Computed values

Experiment gives YMnO3 (hexagonal, P63cm) a saturation moment per atom of 0.04 μB (in a saturating field, average per Mn over oxygen-deficient strained film on Al2O3 with coexisting ferromagnetic and antiferromagnetic regions, SQUID magnetometry). PBE+U predicts that perovskite YMnO3 has a magnetic moment of 0.80 μB per atom.